DFT results

TiRu2Al [R-3m], on the lattice of MnRu2Al by AM05 => DOS near EF (about ±0.4 eV) 0.787 states/eV per atom
Cd1 Hg1 Se4 Zn2 [#121] by PBEsol => E_form -0.51 eV/atom
Co1 In2 Ir3 Zr2 [#21], ε_biax = +1% in the (010) plane by mBEEF => DOS near EF (about ±0.2 eV) 0.303 states/eV per atom
Au2AgZn [P4/mmm], at 9 GPa by BLYP (remark: doubtful: it relaxed to a cell whose proportions differ from the given one's by over 8%) => atomic volume 16.9 A^3/atom
K2 S1 Sb2 Se1 Te2 [#1] by AM05 => electron effective mass 0.42 mₑ
Ir1 Na1 Te2 [#164] by r2SCANh => atomic volume 25.0 A^3/atom
Sn1 Sr4 Te5 [#139], -0.75% [001] uniaxial strain by HSE06 => calculated minimum vertical band gap 1.220 eV
Cd1 Cl6 Na1 Rb1 Sn1 [#146] by AM05 => orientationally averaged effective hole mass (harmonic average) 1.143 mₑ